Computed values

the aqueous cleavage of the Ge-O bond of GeF3-OSi(OH)3 (a cluster model of a silicate of Ge) by water, 3 further explicit waters, in pure water, associative path by ωB97M-V/C-PCM//B3LYP-D4 (remark: this method missed its lab check; the change with temperature is unreliable) → log10 of the Eyring rate per bond in s⁻¹ (80 °C, in pure water) 4.4, log10 of the Eyring rate per bond in s⁻¹ (160 °C, in pure water) 5.8
hydroxylated hexagonal La₂O₃(0001) (10.0 OH/nm²), Cl atom (in CH3AlCl; bonded to Al, and to La of the surface; accepting 2 H bonds from O) of the adsorbed product of the step O-H* + AlMe2Cl → O-AlMeCl* + CH4, surface concentration Γ = 0.83 nm⁻² by PBEsol ΔSCF on r2SCAN+rVV10 geometries (remark: its lab check passed, but had no case like this; one of several forms of this termination; the surface is metastable, as it has a lower form; the product may have lower forms; a little less sure, as it converged slowly) → core-level Cl 2p3/2 binding energy (from the vacuum level of the adsorbate-free surface, calibrated to one measured line) 202.97 eV
Si-O bond breaking by H2O in the water-solvated Si(OSiH₃)(OH)₂-OSiH₃ cluster model of SiO₂, extra explicit H2O: 4, medium: pure water, mechanism: associative by ωB97M-V/SMD//B3LYP-D4 (remark: this method missed its lab check) → Gibbs energy of the reactant complex relative to the separated reactants (25 °C) 13.2 kJ/mol, Gibbs energy of the first transition state relative to the separated reactants (Si-O forms, 25 °C) 56.6 kJ/mol, Gibbs energy of the first intermediate relative to the separated reactants (adduct, 25 °C) 55.1 kJ/mol, Gibbs energy of the second transition state relative to the separated reactants (2 H transfers, 25 °C) 81.1 kJ/mol, Gibbs energy of the second intermediate relative to the separated reactants (adduct, 25 °C) 80.7 kJ/mol, Gibbs energy of the third intermediate relative to the separated reactants (adduct, 25 °C) 70.1 kJ/mol
clean monoclinic HfO₂(001) surface, etch step *HfF2 + HF(g) → *HfF2-F + H (on 1 O), where F is shared with Hf (HF splitting its H-F bond; once the site has reacted with 2 HF), simulation cell with a 1.06 nm² cross-section parallel to the surface by r2SCAN+rVV10 (remark: the saddle covers only a later part of the step; the saddle may be that of another motion; the surface is metastable, as it has a lower form) → Hf-F distance at the transition state (a bond that the reaction forms) 2.21 Å, F-H distance at the transition state (a bond that the reaction breaks) 1.63 Å, lower bound on the transition state's imaginary frequency 157 cm-1
W-N scission by HF₂⁻ at an oxidized W nitride surface (aqueous, cluster model WO₂(OH)-NHWO₂OH), 1 M etchant, 3 more waters treated explicitly, bond from the metal to the incoming group forms first by ωB97M-V/SMD//B3LYP-D4 (remark: this method missed its lab check; includes the metal's uptake of water; the metal may hold too few waters; forms with a further bridge, which can be much lower, were left out) → Gibbs energy of the reactant complex relative to the separated reactants (25 °C) -57.6 kJ/mol, Gibbs energy of the first transition state relative to the separated reactants (W-F forms and H transfer, 25 °C) -38.0 kJ/mol, Gibbs energy of the intermediate relative to the separated reactants (with the bond whole and a new group other than water on the metal, 25 °C) -92.5 kJ/mol, Gibbs energy of the second transition state relative to the separated reactants (W-N breaks, 25 °C) -60.3 kJ/mol, Gibbs energy of the product complex relative to the separated reactants (25 °C) -166.6 kJ/mol
gas-phase dissociative ionization e⁻ + NbCl4(NHtBu) → NbCl3(NHtBu) + Cl⁺ + 2 e⁻ by r2SCAN-D4//ωB97X-D3(BJ) (remark: not checked against measurements) → thermochemical threshold energy at 0 K 16.18 eV
clean wurtzite ZnO(101̄0), surface O atom (bonded to H and 3 Zn; level with the adsorbate-free surface's top heavy atom) beside reacted HCOOH (split into CHO2 (on Zn) and H (on O)), surface concentration Γ = 0.75 nm⁻² by HSE06 ΔSCF on r2SCAN+rVV10 geometries (remark: other products may be lower) → core-level O 1s binding energy (from the vacuum level of the adsorbate-free surface, calibrated to one measured line) 537.59 eV, core-level O 1s binding-energy shift (relative to the substrate's own line) 2.22 eV
rupture of the Si–N linkage of SiF₃–N(SiH₃)₂ (a molecular model of silicon nitride) on reaction with the F⁻ ion in water, 2 extra explicit H2O, [etchant] = 1 M, associative pathway by DLPNO-CCSD(T)/CBS//B3LYP-D4 plus ωB97M-V/SMD solvation (remark: this method missed its lab check) → Gibbs energy of the product complex relative to the separated reactants (25 °C) -69.1 kJ/mol
bare GaN(10-10), ordered monolayer of the carboxylic acid C13H26O2 (R-COOH → RCOO* + H*, R = dodecyl, H* on a surface anion), 2.43 molecules per nm², 2 per cell by BEEF-vdW on rev-vdW-DF2 geometries (remark: not checked against measurements) → reaction energy per molecule (from the uncoated surface and the gas, negative if favourable) -3.85 eV
4H-SiC [P63mc], Sc on Si's site next to a vacancy of C, on the hexagonal site of C and the quasi-cubic site of Si, net spin 0 μB at charge -1 and 1 μB at charge -2 by HSE06 (remark: the spin is unsure; a lower electronic state was found; such values missed their lab check) → emission width at 0 K (hole capture at charge -2) 0.39 eV
amorphous Ga-Zn oxide (Ga:Zn = 5:1), O atom (bonded to 3 Ga; 2.77 Å from the defect) at an O vacancy holding one H (charge +1; as H on metal; the missing O was bonded to 3 Ga; nearest metals Ga at 1.9 Å, Ga at 2.0 Å, Ga at 2.1 Å, Ga at 3.0 Å and Ga at 3.5 Å) by r2SCAN (remark: not checked against measurements; a learned potential made the glass; without the cell's charged background, about 0.2 eV higher per unit of positive charge; with the core hole its sign may differ) → initial-state O 1s binding-energy shift (relative to its element's mean in the defect-free film) -0.27 eV, initial-state O 1s binding-energy shift (relative to the same atom without the defect) -0.09 eV
SiO₂/GaN (polar faces), N atom (bonded to 1 Si at 1.70 Å and 3 Ga at 2.03 to 2.08 Å; bonded to the added Si; 1.3 Å into the GaN from the interface at the Ga face (0001) of GaN) at a Ga dangling bond (backed by three N) with Si in place of the Ga (charge +2; 1.3 Å into the GaN from the interface at the Ga face (0001) of GaN) in a stack by HSE06 ΔSCF (remark: atoms' shifts narrowly missed their lab check; one small model of the interface) → core-level N 1s binding-energy shift (relative to the same atom without the defect) 1.86 eV
InGaZnO₄ in non-crystalline form, reaction Ga-O + NH3 → Ga-NH2 + H-O of one molecule with one Ga-O bond, attack at Ga 5-fold coordinated by O, leaving O linked to 1 Ga and 2 In at 97° and 150° to the reacting bond, one 1.85 Å bond chosen for low product energy by transition-state theory on r2SCAN+rVV10 (remark: not checked against measurements; a learned potential made the glass; other bonds change too; includes the molecule's move from another atom, where it may react more easily; the attacked bond doesn't fully break; no tunnelling or back reaction) → log10 of the prefactor in s⁻¹ (including the zero-point term, 25 °C) 14.9, log10 of the prefactor in s⁻¹ (including the zero-point term, 400 °C) 13.9, log10 of the prefactor in s⁻¹ (including the zero-point term, 900 °C) 13.6
amorphous multicomponent oxide with In, Ga and Zn cations in a mole ratio of 2:1:2, O atom (of a hydroxyl; neighbours Zn at 2.03 Å (which has 4 O), In at 2.08 Å (5 O); H at 0.973 Å; 0.97 Å from the defect) at an O vacancy holding two H (charge +2; as one H on metal and a hydroxyl; the missing O was bonded to 2 In and 1 Zn; nearest metals In at 1.8 Å, Zn at 2.5 Å, Zn at 2.7 Å, In at 2.8 Å and Zn at 3.2 Å) by r2SCAN ΔSCF (remark: a learned potential made the glass; the structure isn't a minimum in HSE06; includes a lasting rearrangement of the glass; without the cell's charged background, about 0.2 eV higher per unit of positive charge) → core-level O 1s binding-energy shift (relative to its element's mean in the defect-free film) 1.43 eV
clean (111) surface of copper, Ti atom (bonded to 4 O, and to Cu of the surface) of intact adsorbed Ti(OMe)4, surface concentration Γ = 1.14 nm⁻² by PBEsol ΔSCF on r2SCAN+rVV10 geometries (remark: its lab check passed, but had no case like this; its calibration, in a metal, may not carry over; less sure for a transition metal in a compound) → core-level Ti 2p3/2 binding energy (from the Fermi level, calibrated to one measured line) 456.05 eV
phosphosilicate glass (P/Si molar ratio 0.125, simulated as Si₃₂P₄O₇₄), reaction Si-O + H2S → Si-SH + H-O of one molecule with one Si-O bond, minimum from a search over such bonds by r2SCAN on r2SCAN+rVV10 geometries (remark: the same calculation in r2SCAN+rVV10 missed its lab check on reaction energies; the glass is a bond-switching model) → reaction energy (from the free gas and the empty glass, negative if favourable) 0.38 eV
Bi3SbTe6 [R-3m], Sn on Te's site, an ordered alloy, on the 6c site with 3 Bi neighbours at a mean 3.07 Å by r2SCAN+rVV10 with HSE06 band edges (remark: such peaks were too low in GaN; this method missed its lab check on levels) → emission peak if radiative (electron capture at charge +4) 0.28 eV
splitting of adsorbed CH₃CH₂CH₂CH into adsorbed CH₃CH₂CH₂C and one hydrogen adatom on the silicon-terminated (101̄1) plane of hexagonal MoSi₂ by rev-vdW-DF2 (remark: not checked against measurements) → reaction energy (each species adsorbed separately) 0.18 eV
Ni(acac)2 adsorbed on Al/Ni-terminated NiAl(110) precovered with 3.0 C2H5 per nm², 1.64 nm² cell, acac: acetylacetonate by rev-vdW-DF2 (remark: this method missed its lab check on clean surfaces) → adsorption energy (negative if bound) -1.88 eV, change in adsorption energy from the clean surface (positive if weaker) -0.11 eV
an extra O atom in amorphous Ti42C17N41, mean over cells, without zero-point energy by RPBE on rescaled r2SCAN geometries (remark: not checked against measurements; a most stable site has a host atom moved to another place, and a lower one may have been missed; a cell of the glass isn't fully settled; a learned potential made the glass) → solution energy at the most stable site (per atom, from triplet O2 gas) -3.36 eV
non-polar orthorhombic (Pbcn) HfO2 with Sc on 12.5% of the cation sites and Mo on 6.25% of the cation sites, stress-free, one quasi-random Hf26Sc4Mo2O64 cell by PBEsol (remark: not checked against measurements) → energy relative to the polar Pca21 phase 32.6 meV per formula unit
(101)-oriented alpha-cristobalite SiO₂ with 4.9 Q3 Si-OH surface sites per nm², band of the Si-O stretch of O bonded to Ir and Si (one mode per cell) at the reacting site after the step O-H* + Ir(MeCp)(chd) → O-Ir(chd)* + MeCpH (chd = 1,3-cyclohexadiene), cell covering 1.6 square nanometres by rev-vdW-DF2 (remark: not checked against measurements; the product may have lower forms) → infrared intensity (per cell, field normal to the surface) 280 km/mol
an O dangling bond (backed by one Si) near the interface of SiO2 on Si(001) (model 3), 5.3 Å into the amorphous SiO2 from interface 1, total charge 0, reaction: O-H → bare O + H on a nearby anion by HSE06 + transition-state theory with a kT/h prefactor (remark: one path at one site in one model; not checked against measurements) → log10 of the zero-point-corrected forward rate per second (at 125 °C) -22.8, log10 of the zero-point-corrected forward rate per second (at 400 °C) -8.0, log10 of the zero-point-corrected reverse rate per second (at 125 °C) 8.5, log10 of the zero-point-corrected reverse rate per second (at 400 °C) 10.5
bond scission of adsorbed CH₂CCH(CH₂)O that gives CH₂CH(O)CCH* and H* on rhodium (100) by harmonic transition-state theory on optB88-vdW//rev-vdW-DF2 (remark: the same calculation in rev-vdW-DF2 missed its lab check on barriers) → log10 of the forward rate constant in s⁻¹ (200 °C) 10.6, log10 of the forward rate constant in s⁻¹ (300 °C) 11.1, log10 of the forward rate constant in s⁻¹ (400 °C) 11.4, log10 of the backward rate constant in s⁻¹ (300 °C, per site at unit coverages) 6.9
thermal ALD of RuAl on Al/Ru-terminated RuAl(110) from Ru(C6H6)(chd), then AlH(CH3)2, doses: 10 Pa for 2 s then 100 Pa for 10 s, with 5 s purges, chd: 1,3-cyclohexadiene by a mean-field microkinetic model on RPBE//rev-vdW-DF2 (worse than guessing on published processes) (remark: this model missed its lab check; the model has no sink for the precursor's carbon, so any that stays limits growth; no growth of RuAl, with solid C favoured; that may be false, as this functional puts deposition too far uphill) → net Al growth per cycle (400 °C) 0.00 atoms/nm², net Ru growth per cycle (400 °C) 0.00 atoms/nm²
gas-phase DI process e⁻ + Cu(O₂CH)₂ → 2e⁻ + Cu(O₂CH)⁺ + O₂CH by CCSD(T)//ωB97X-D3(BJ) (remark: not checked against measurements) → thermochemical threshold energy at 0 K 12.90 eV
diamond-cubic Ge [No. 227], vacancy-In pair (v_Ge–In_Ge), at the measured lattice, charge -2, spin 1/2, about C2h symmetry, nucleus: Ge with 4 Ge at 2.45 to 2.49 Å, 4.61 Å from the atom with the most spin, mean of 2 alike by HSE06 (remark: probably depends on the cell's size; sensitive to the k-mesh) → net spin on the atom (in its Voronoi cell) -0.003 electrons, net s spin on the atom (in its PAW sphere) -0.001 electrons, net p spin on the atom (in its PAW sphere) -0.001 electrons
F adatom on single-layer 1T-HfS₂ by transition-state theory on HSE06//r2SCAN+rVV10 with r2SCAN+rVV10's prefactor (remark: the same calculation in r2SCAN+rVV10 missed its lab check on barriers; the program warned about an electronic state; may depend on the cell and k-mesh) → rate per path of hopping in the easiest direction (25 °C) 0.016 s⁻¹, rate per path of hopping in the easiest direction (100 °C) 13 s⁻¹, rate per path of hopping in the easiest direction (250 °C) 27000 s⁻¹, rate per path of hopping in the easiest direction (400 °C) 1.9e+06 s⁻¹
wurtzite Al₀.₆₇Sc₀.₃₃N with Hf on 8.33% of the cation sites and C on 8.33% of the anion sites, relaxed lattice parameters and positions (zero stress), one Al₂₈Sc₁₆Hf₄C₄N₄₄ SQS, no configurational averaging by r2SCAN+rVV10 → longitudinal sound speed along c at open circuit 7.69 km/s
isolated Co adatom on Mo(110) with 25% Au in the top layer by RPBE (remark: the same calculation in r2SCAN+rVV10 missed its lab check on metal adatoms; functionals disagree on its spin; the added element's arrangement is assumed) → adsorption energy from the free atom (negative if bound) -3.899 eV
MgF₂(110) surface, ligand transfer F* + AlCl(CH3)2 → CH3* + AlFCl(CH3), which hands CH3 to a top Mg atom (originally bonded to 5 F), simulation cell with a 1.58 nm² cross-section parallel to the surface by HSE06-D3(BJ)//r2SCAN+rVV10 (remark: r2SCAN+rVV10 missed its lab check on barriers; a higher saddle may lie on the way; a lower path may exist; the barrier may be largely the molecule's release from another site; the product has a lower form; the saddle may be that of another motion) → overall barrier (largest rise from any state to a later one, desorption included) 3.99 eV
zinc blende GaP, Ga-site Nb (Nb_Ga) by DD-RSH-CAM → distance from the Nb atom to its nearest neighbour, P (charge -1) 2.42 Å, displacement of the Nb atom from the lattice site (charge -1) 0.11 Å